According to PBEsol, a (010) slab of FeCoNi (about 9 Å thick (on the ordered crystal's own axes), with Ru for the outermost Fe) has a nearest-neighbor distance averaged over all atoms of 2.430 angstrom, a thickness d from the bottommost to the topmost atom of 7.191 angstrom and a shortest interatomic distance between a substituted site and the remainder of the film of 2.500 angstrom. According to PBEsol, a (11-20) slab of MgZnSe2 (about 8 Å thick, with O for the outermost Se) has a nearest-neighbor distance averaged over all atoms of 2.171 angstrom, a thickness d from the bottommost to the topmost atom of 6.164 angstrom and a shortest interatomic distance between a substituted site and the remainder of the film of 1.883 angstrom. According to LDA, a (111) slab of Au (gold) (about 12 Å thick, with Pt for the outermost Au) has a nearest-neighbor distance averaged over all atoms of 2.808 angstrom, a thickness d from the bottommost to the topmost atom of 9.137 angstrom and a shortest interatomic distance between a substituted site and the remainder of the film of 2.799 angstrom. According to PBE, the (100) surface of tetragonal Na4MgTe2Cl2 (I4/mmm) (5.9 Å film) has a nearest-neighbor distance averaged over all atoms of 2.770 angstrom, an extent of the slab's atomic coordinates along the surface normal of 4.538 angstrom and a minimum distance between any two atoms of 2.685 angstrom.